Simulation summary

We ran r2SCAN+rVV10 with HSE06 band edges on Hf_Ga in GaAlSb2 (P-4m2) (an ordered alloy) (remark: spin-orbit coupling matters here, and is left out; less sure for a partly filled d or f shell; this method missed its lab check) and found that its transition level above valence band (+1/0) is 0.83 eV and its transition level below conduction band (+1/0) is 0.26 eV. When Na_Y in yttrium aluminum garnet (Y3Al5O12) is calculated with DD-RSH-CAM (remark: a charge may not be stable; the host's gap may be too wide), the transition level above valence band (+2/+1) is 1.69 eV, the transition level below conduction band (+2/+1) is 6.39 eV, the transition level above valence band (+1/0) is 1.79 eV and the transition level below conduction band (+1/0) is 6.29 eV. We ran HSE06 on Au_i in monoclinic diarsenic triselenide (P21/c) (remark: a lower state may be missing; spin-orbit coupling matters here, and is left out; less sure for a partly filled d or f shell; this method missed its lab check) and found that its transition level above valence band (+1/-1) is 1.57 eV and its transition level below conduction band (+1/-1) is 0.47 eV. We ran r2SCAN with HSE06 band edges on Ru_i in magnesium aluminium oxide spinel (remark: a lower state may be missing; less sure for a partly filled d or f shell; an unsure finite-size correction; the host's gap may be too narrow) and found that its transition level above valence band (+3/+2) is 2.69 eV and its transition level below conduction band (+3/+2) is 4.49 eV. When the Si_Hf–Ta_Hf complex in HfZrO4 (hafnium zirconate) (Pc) (an ordered alloy, in its lowest form at each charge) is calculated with r2SCAN (remark: its two charges lie on unlike sites or axes; not checked against measurements), the transition level above valence band (+1/-1) is 4.02 eV, the pressure coefficient of the transition level's height above the valence band (+1/-1) is 13 meV/GPa and the pressure coefficient of the transition level's depth below the conduction band (+1/-1) is 0 meV/GPa. We ran HSE06 on interstitial O in amorphous In-Ga-Zn oxide (In:Ga:Zn = 2:1:2) (at a site where it rests at charge 0 as a peroxide ion, with O bonded to Zn at 2.10 Å, In at 2.20 Å, In at 2.23 Å, and O bonded to In at 2.30 Å, In at 2.41 Å, In at 2.44 Å) (remark: a learned potential made the glass; not checked against measurements, and a related check on crystals missed; one site in one model) and found that its transition level above valence band (0/-2) is 1.49 eV. When the Y_Hf–Y_Hf complex in HfO2 (hafnium(IV) oxide) (Pca21) (in its lowest form at each charge) is calculated with DD-r2SCAN (remark: the pair may not be bound; its two charges lie on unlike sites or axes; not checked against measurements), the transition level above valence band (0/-2) is 1.08 eV, the pressure coefficient of the transition level's height above the valence band (0/-2) is -9 meV/GPa and the pressure coefficient of the transition level's depth below the conduction band (0/-2) is 20 meV/GPa. When Ru_Cd in CdTe (cadmium(II) telluride) (net spin 1 μB at charge +1 and 2 μB at charge 0, in a metastable form at charge 0) is calculated with DD-r2SCAN (remark: a lower electronic state was found), the transition level above valence band (+1/0) is 0.67 eV and the transition level below conduction band (+1/0) is 1.13 eV. We ran HSE06 on Tc_Si in β-trisilicon tetranitride (P63/m) (net spin 1 μB at charge 0 and 0 μB at charge -1) and found that its transition level above valence band (0/-1) is 3.10 eV and its transition level below conduction band (0/-1) is 2.67 eV. When substitutional Al on the Se site in freestanding 1T-PtSe2 monolayer is calculated with r2SCAN+rVV10 (remark: such values missed their lab check), the transition level above valence band (+1/0) is 0.17 eV, the transition level below conduction band (+1/0) is 1.40 eV, the transition level relative to the vacuum level (+1/0) is -5.78 eV, the transition level above valence band (0/-1) is 0.88 eV, the transition level below conduction band (0/-1) is 0.69 eV and the transition level relative to the vacuum level (0/-1) is -5.07 eV. We ran G0W0@r2SCAN + r2SCAN relaxation energies on Ta_C in Si2CN4 (silicon carbodiimide nitride) (Aea2) (remark: spin-orbit coupling matters here, and is left out; less sure for a partly filled d or f shell; a charge may not be stable; the host's gap may be too narrow; not converged with the cell's size; not checked against measurements) and found that its transition level above valence band (+1/0) is 4.04 eV and its transition level above valence band (0/-1) is 3.87 eV. We ran HSE06 on Co_Al in AlN (aluminium nitride) (net spin 4 μB at charge 0 and 3 μB at charge -1) and found that its transition level above valence band (0/-1) is 2.10 eV and its transition level below conduction band (0/-1) is 3.49 eV. When an extra Ni atom in amorphous Al2SiO5 (mean over cells' lowest sites) is calculated with HSE06 on r2SCAN geometries (remark: not checked against measurements; a learned potential made the glass; inside a band), the transition level above valence band (+3/+2) is -0.73 eV. When the Al_Ga–V_Ga complex in GaN (gallium mononitride) (net spin 3 μB at charge 0 and 2 μB at charge -1) is calculated with HISS (remark: the spin is unsure; this method missed its lab check), the transition level above valence band (0/-1) is 1.82 eV and the transition level below conduction band (0/-1) is 2.23 eV. When vanadium at the Ga position in GaAl7N8 (Cm) (an ordered alloy) is calculated with HSE06 (remark: less sure for a partly filled d or f shell; the host's gap may be too narrow; this method missed its lab check), the transition level above valence band (+2/+1) is 1.27 eV, the transition level below conduction band (+2/+1) is 3.96 eV, the transition level above valence band (+1/0) is 2.25 eV, the transition level below conduction band (+1/0) is 2.98 eV, the transition level above valence band (0/-1) is 4.63 eV and the transition level below conduction band (0/-1) is 0.60 eV. When Pd_Al in Ga3AlP4 (P-43m) (an ordered alloy) is calculated with DD-RSH-CAM (remark: less sure for a partly filled d or f shell; a charge may not be stable), the transition level above valence band (-2/-3) is 2.27 eV and the transition level below conduction band (-2/-3) is 0.10 eV.